Zr2Co3Ni (space group R-3m) by r²SCAN => local magnetic moment on Zr -0.28 μ_B, local magnetic moment on Co 1.55 μ_B, local magnetic moment on Ni -0.09 μ_B
AgMnP2S6 (space group C2) by r2SCAN+rVV10 (remark: elastically unstable) => elastic stiffness C46 -19.4 GPa
Rb4NaMg3F12 (space group Im-3m) by HSE06 => calculated E_gap 0.00 eV
CeRu2Si2 (space group I4/mmm) by r²SCAN => number of 3p electrons per silicon atom in filled states 2.6, Si 3p-band center vs. E_F (occupied states) -3.40 eV
Nb2RuIr (space group P4/mmm) by r²SCAN => bulk modulus B_0 258 GPa
BaLa4In5 (space group P4/mmm) by r²SCAN => reflectance at 450 nm 57 %, reflectance at 550 nm 62 %, reflectance at 633 nm 59 %, reflectance at 650 nm 59 %
Li2TlAlO4 (space group I-42m) by r²SCAN => average Bader volume of Li 3.0 Å^3, average Bader volume of Tl 18.5 Å^3, average Bader volume of Al 3.6 Å^3, average Bader volume of O 16.0 Å^3
Ti6CoSb2 (space group P-62m) by r²SCAN => d ln M/d ln V 7.78, incompressibility K 120 GPa